CCSD(T)//ωB97X-D3(BJ) predicts that the dissociative attachment process e + SnH₂I → I⁻ + SnH₂ in the gas phase (remark: not checked against measurements) has a thermochemical threshold energy at 0 K of -1.31 eV. r²SCAN gives w-AlN:In with In at 16.7% of cation sites ((0001) film at +3% biaxial strain, one quasi-random Al40In8N48 cell) (remark: the same calculation in HSE06 missed its lab check) a calculated band gap (counting any defect levels) of 3.00 eV. ωB97M-V//ωB97X-D3(BJ) gives the dissociative (e,2e) reaction of gas-phase Zr(GeH₃)Cl₃ leading to neutral Zr(GeH₃)Cl₂ and the Cl⁺ ion (remark: not checked against measurements) a thermochemical threshold energy at 0 K of 18.06 eV. HSE06-D3(BJ)//r2SCAN+rVV10 gives the reaction SiH2Cl2(g) → SiHCl2* + H* (dissociative adsorption) at the two atoms of one dimer (bare Si and bare Si) on adsorbate-free Si(001)-(2×1) with one C atom immediately below the reaction site (2.36 nm² cell) (remark: not checked against measurements) an adsorption energy before reaction (negative if bound) of -0.70 eV and a reaction energy (from the separated reactants to the product) of -2.67 eV.